DFT results

Compound, Case, Theory, Remark, Result
CH on I-precovered Ir(111) (5.8 I/nm²), in-plane cell area 1.03 nm², rev-vdW-DF2, -, "net charge of the adsorbed species by Bader analysis -0.31 e; work function change upon adsorption, ΔΦ 0.15 eV; top harmonic vibrational frequency of the adsorbed species 2986 cm-1"
CHC(CH)O on Ru(10-15), -, rev-vdW-DF2, -, "net charge of the adsorbed species by Bader analysis -1.01 e; adsorbate-induced work function change, one adsorbate per 1.35 nm² 0.02 eV; top harmonic vibrational frequency of the adsorbed species 2965 cm-1"
"MeOH adsorbed on Si0.5Ge0.5(100)-(2×1), with one Cl on each dimer atom", 0.82 intact molecules per nm², r²SCAN+rVV10, one random arrangement of the alloy, net charge of the adsorbed species by Bader partitioning -0.01 e; adsorbate-induced shift of the vacuum level -0.39 eV
"HfCl4 adsorbed on dried amorphous SiO2, with strained, exposed Si and 1.4 free OH per nm²", "coverage 0.69 per nm², intact", r²SCAN+rVV10, "one small patch, and a learned potential made the glass; the surface is metastable, as it has a lower form; at best metastable, as a reacted form is lower in r2SCAN+rVV10", net charge of the adsorbed species by Bader partitioning -0.02 e; adsorbate-induced shift of the vacuum level 0.22 eV
MoO2(NH3)Br adsorbed on the Mo/N-terminated (001) surface of β-Mo2N, -, rev-vdW-DF2, -, "net charge of the adsorbed species by Bader analysis -1.02 e; adsorbate-induced work function change, one adsorbate per 1.08 nm² -0.46 eV; top harmonic vibrational frequency of the adsorbed species 3432 cm-1"
CHCHCHCCO on Cu(111), -, rev-vdW-DF2, -, "net charge of the adsorbed species by Bader analysis -0.80 e; adsorbate-induced work function change, one adsorbate per 0.9 nm² -0.44 eV; top harmonic vibrational frequency of the adsorbed species 3036 cm-1"
"HCl on a (2×2)-O overlayer at fcc hollows on Pt(111), θ_O = 1/4 ML", 0.94 intact molecules per nm², r²SCAN+rVV10, "at best metastable, as a reacted form is lower in r2SCAN+rVV10", net charge of the adsorbed species by Bader partitioning 0.10 e; adsorption-induced work function change -0.33 eV
"SiCl4/C54-TiSi2(001), clean surface", 0.64 intact molecules per nm², r²SCAN+rVV10, "the thin slab distorts; the surface is metastable, as it has a lower form; at best metastable, as a reacted form is lower in r2SCAN+rVV10", net charge of the adsorbed species by Bader partitioning -0.10 e; adsorption-induced work function change -0.37 eV
HBr adsorbed on bare Mo(110), "coverage 0.89 per nm², intact", r²SCAN+rVV10, "at best metastable, as a reacted form is lower in r2SCAN+rVV10", net charge of the adsorbed species by Bader partitioning -0.09 e; adsorption-induced work function change -0.50 eV
Si(OEt)4 adsorbed on amorphous Al2O3 with 7.2 F per nm², "coverage 0.45 per nm², intact", r²SCAN+rVV10, "one small patch, and a learned potential made the glass; the surface is metastable, as it has a lower form", net charge of the adsorbed species by Bader partitioning 0.05 e; adsorbate-induced shift of the vacuum level -1.26 eV
"HfCl4/a-InGaZnO4, clean amorphous surface", 0.86 intact molecules per nm², r²SCAN+rVV10, "one small patch, and a learned potential made the glass", net charge of the adsorbed species by Bader partitioning 0.03 e; adsorbate-induced shift of the vacuum level 0.40 eV
Ru(acac)3 adsorbate on a clean W(110) slab, 0.67 intact molecules per nm², r²SCAN+rVV10, "partly dissociated, with a bond stretched by over 18%; at best metastable, as a reacted form is lower in r2SCAN+rVV10", net charge of the adsorbed species by Bader partitioning -3.43 e; adsorption-induced work function change -1.45 eV; absolute value of the Hirshfeld magnetic moment on the adsorbate 0.00 Bohr magnetons